[HSE] c-In2O3, Te-for-O substitution, charge +1, spin 1/2, about C1 symmetry, nucleus: In with 6 O at 2.12 to 2.25 Å, 4.24 Å from the atom with the most spin (remark: this charge is never the stable one; the isotropic part lacks core polarization): principal ¹¹⁵In hyperfine coupling constant of smallest magnitude = 79.0 MHz, principal ¹¹⁵In hyperfine coupling constant of intermediate magnitude = 79.6 MHz, largest-magnitude principal value of the ¹¹⁵In hyperfine tensor = 97.4 MHz